Calculated properties

With HSE06, we obtain for BaErAgSe3 in Cmcm an electronic dielectric constant of 6.38, an index of refraction (n) of 2.52, a birefringence magnitude of 0.126, an electronic zero-frequency reflectivity R(0) of 0.187 and an electronic polarizability of 24.1 Å³ per formula unit.
Calculations on Aurivillius-phase Bi2W2O9 in Pbcn with r2SCAN yield an electronic dielectric constant of 5.58, an ionic contribution to the dielectric constant of 34.8, an index of refraction (n) of 2.36, a birefringence magnitude of 0.117, an electronic zero-frequency reflectivity R(0) of 0.164 and an electronic polarizability of 25.5 Å³ per formula unit.
With HSE06, we obtain for monoclinic ZrVSi2O7 in C2 an electronic dielectric constant of 3.31, an index of refraction (n) of 1.82, a birefringence magnitude of 0.065, an electronic zero-frequency reflectivity R(0) of 0.084 and an electronic polarizability of 13.4 Å³ per formula unit.
Calculations on HgBeTe2 in Pmc21 with r²SCAN and r²SCAN+rVV10 yield an electronic dielectric constant of 9.27, an ionic contribution to the dielectric constant of 4.33, an index of refraction (n) of 3.04, a birefringence magnitude of 0.113, an electronic zero-frequency reflectivity R(0) of 0.255 and an electronic polarizability of 19.5 Å³ per formula unit.
With r2SCAN, we obtain for orthorhombic ZrNbO4F in P222_1 an electronic dielectric constant of 4.27, an ionic contribution to the dielectric constant of 21.9, an index of refraction (n) of 2.07, a birefringence magnitude of 0.289, an electronic zero-frequency reflectivity R(0) of 0.121 and an electronic polarizability of 11.6 Å³ per formula unit.
With r2SCAN, we obtain for triclinic CaScSi3O8(OH) in P-1 an electronic dielectric constant of 2.87, an ionic contribution to the dielectric constant of 5.14, an index of refraction (n) of 1.69, a birefringence magnitude of 0.044, an electronic zero-frequency reflectivity R(0) of 0.066 and an electronic polarizability of 15.9 Å³ per formula unit.
Calculations on orthorhombic BaYAgTe2Se in Cmcm with HSE06 yield an electronic dielectric constant of 7.28, an index of refraction (n) of 2.70, a birefringence magnitude of 0.092, an electronic zero-frequency reflectivity R(0) of 0.211 and an electronic polarizability of 29.1 Å³ per formula unit.
With r2SCAN, we obtain for cubic Ca8N4Se in F-43m an electronic dielectric constant of 7.85, an ionic contribution to the dielectric constant of 7.65, an index of refraction (n) of 2.80, a birefringence magnitude of 0.000, an electronic zero-frequency reflectivity R(0) of 0.225 and an electronic polarizability of 49.7 Å³ per formula unit.